Within r²SCAN with spin–orbit coupling, B4Ta3 [Immm] (remark: not checked against measurements) is found to have a ballistic conductance per area (across the (001) plane) of 0.581 ×10¹⁵ S/m², a ballistic conductance per area (across the (100) plane) of 0.750 ×10¹⁵ S/m², a ballistic conductance per area (across the (010) plane) of 0.676 ×10¹⁵ S/m², a ballistic conductance per area (across the (110) plane) of 0.683 ×10¹⁵ S/m², a ballistic conductance per area (across the (101) plane) of 0.744 ×10¹⁵ S/m² and a ballistic conductance per area (across the (011) plane) of 0.671 ×10¹⁵ S/m².
Within PBEsol, Lu7Pd2Te2 [Imm2] (r2SCAN structure, axes a < c < b) is found to have a ballistic conductance per area (across the (111) plane) of 0.407 ×10¹⁵ S/m².
La3Rh4Ge4 [Immm] (r2SCAN structure, axes a < b < c) was studied in r2SCAN, where its ballistic conductance per area (across the (001) plane) equals 0.181 ×10¹⁵ S/m², its ballistic conductance per area (across the (100) plane) equals 0.388 ×10¹⁵ S/m², its ballistic conductance per area (across the (010) plane) equals 0.350 ×10¹⁵ S/m², its ballistic conductance per area (across the (110) plane) equals 0.366 ×10¹⁵ S/m², its ballistic conductance per area (across the (101) plane) equals 0.387 ×10¹⁵ S/m² and its ballistic conductance per area (across the (011) plane) equals 0.347 ×10¹⁵ S/m².
Within TASK, C4OsSc3 [Immm] (remark: not checked against measurements; the lattice has imaginary phonons at 295 K in one or more functionals) is found to have a ballistic conductance per area (across the (001) plane) of 0.165 ×10¹⁵ S/m², a ballistic conductance per area (across the (100) plane) of 0.290 ×10¹⁵ S/m², a ballistic conductance per area (across the (010) plane) of 0.663 ×10¹⁵ S/m², a ballistic conductance per area (across the (110) plane) of 0.463 ×10¹⁵ S/m², a ballistic conductance per area (across the (101) plane) of 0.286 ×10¹⁵ S/m² and a ballistic conductance per area (across the (011) plane) of 0.627 ×10¹⁵ S/m².